Computed values

Crystal & Space group & Theory & Remark & Bulk modulus [GPa] \\
\hline
Ni₇PtAl₄ & #6 & EAM (force field) & - & 103 \\
La₃YRu₄Pb₄Si₄ & #8 & PET-OMat-S (machine-learned potential) & - & 87 \\
Hf₃P & #63 & DFT-PBEsol & - & 143 \\
CaZn₂AlSi & #119 & DFT-PBEsol & - & 72 \\
ZrCoBC & #129 & DFT-PBEsol & - & 247 \\
SrAu₂AgAl₂ & #164 & DFT-PBEsol & - & 75 \\
Ga2SSe2 & Cm & PET-MAD-S 1.6 (machine-learned potential) & - & 33 \\
W₅Ag₃ & #71 & EAM (force field) & doubtful: it relaxed to a cell whose proportions differ from the given one's by over 8% & 233 \\
TaNb₄Ti₂C₇ & #166 & DFT-PBEsol & - & 306 \\
perovskite RbCuF₃ & #140 & DFT (r2SCAN) & - & 46 \\
ZnInGa & #12 & DFT-PBEsol & - & 57 \\
La₆NbO₁₂ & #148 & DFT-PBEsol & - & 134 \\
ordered Mg₀.₂₅Hg₀.₂₅Zn₀.₅Te₀.₂₅Se₀.₇₅ & #1 & DFT (r2SCAN) & - & 53 \\
Sc₆AsP₂Sb₃ & #12 & DFT-PBEsol & - & 85 \\
AgZn₂AlSe₄ & #121 & DFT-PBEsol & - & 64 \\
ordered Sr₃Sn₀.₅Ge₀.₅O & #44 & MACE-MPA-0 (machine-learned potential) & - & 47 \\
ScPd₆PbGe & #174 & hybrid DFT (HSE06) & - & 133 \\
MgScIrNi & F-43m & PET-OMat-S (machine-learned potential) & - & 126 \\
YNiGa₂ & #63 & HISS & - & 102 \\
InGa₄PN₃Sb & #8 & PET-OMat-S (machine-learned potential) & - & 93 \\
CsRbTlSb & #44 & PET-OMat-S (machine-learned potential) & - & 10 \\
Te₄AsP₃S₂ & #8 & rVV10 & - & 22 \\
MgLaNi₂Ga₂ & #164 & PET-OMat-S (machine-learned potential) & - & 81 \\
Sc2ZrNiCu2AlGa2 & Amm2 & DFT-PBEsol & - & 121 \\